Simulation summary

| crystal | space group | theory | a-axis length [Å] | cell length c [Å] | mass density [g/cc] | ⟨dNN⟩ [Å] | shortest bond length from Sn to its first coordination sphere [Å] | distance from Sn to its farthest first-shell neighbor [Å] |
|---|---|---|---|---|---|---|---|---|
| Sn3GeTe3Se | R3m | PBEsol | 8.655 | 10.85 | 6.305 | 2.848 | 2.848 | 3.326 |